Simulation summary

DFT-HSE06 gives wurtzite Al₀.₆₇Sc₀.₃₃N with 8.33% Lu on the cation sublattice (fully relaxed Al₂₈Sc₁₆Lu₄N₄₈ supercell, one special quasi-random structure) (remark: not checked against measurements) a lattice constant a of 3.321 Å and a lattice constant c of 5.011 Å. harmonic transition-state theory on optB88-vdW//rev-vdW-DF2 predicts that the reaction Co(iPr-amd)2* → Co(iPr-amd)* + iPr-amd* on Co/Si-terminated CoSi(100) (iPr-amd: N,N'-diisopropylacetamidinate) (remark: the same calculation in rev-vdW-DF2 missed its lab check on barriers; close to its periodic image, so may depend on the cell's size; the barrier may be far too high, as the path may not begin at the reactant's lowest pose; only an estimate, as no saddle converged) has a log10 of the forward rate constant in s⁻¹ (200 °C) of -1.0, a log10 of the forward rate constant in s⁻¹ (300 °C) of 1.4 and a log10 of the forward rate constant in s⁻¹ (400 °C) of 3.1. rev-vdW-DF2 with HSE06 band edges predicts that W-site Al in 2H-tungsten(IV) sulfide in #194 (each chemical potential set to the energy per atom of the pure element) (remark: a lower state may be missing; not checked against measurements) has a formation energy with Fermi level in mid gap of 2.50 eV and a most stable charge with Fermi level in mid gap of -1 e. DFT-r2SCAN predicts that an O atom (bonded to 3 In and 1 Ga; to 2 In and 1 Ga without the defect; 2.68 Å from the defect) at an O vacancy holding two H (charge 0; as two H on metals; the missing O was bonded to 1 In, 1 Ga and 2 Zn; nearest metals Ga at 1.9 Å, Zn at 2.1 Å, Zn at 2.1 Å, In at 2.4 Å and Zn at 3.3 Å) in a-In–Ga–Zn–O with cation ratio In:Ga:Zn = 2:1:3 (remark: not checked against measurements; a learned potential made the glass; with the core hole its sign may differ) has an initial-state O 1s binding-energy shift (relative to its element's mean in the defect-free film) of -0.30 eV and an initial-state O 1s binding-energy shift (relative to the same atom without the defect) of 0.16 eV.